Calculated properties

| crystal | space group | system | theory | computed direct gap E$_{g}$,dir [eV] |
|---|---|---|---|---|
| monoclinic N2 O8 Sr1 Ti1 | C2/c | biaxially strained by -2.4% in the (100) plane | DFT-HSE06 | 3.815 |